Within DFT (r2SCAN), CaRhF6 [R-3m] is found to have a density of states within about 0.2 eV of the Fermi level of 0.599 states/eV per atom, a spin polarisation near the Fermi level of -99.99 % and a largest spin moment on one atom of 0.664 μB. Within hybrid DFT (HSE06), Ba4Bi2S [I4/mmm] (at 3 GPa) is found to have a calculated smallest direct gap of 1.089 eV and a hole mass (harmonic mean over directions) of 0.494 m_e.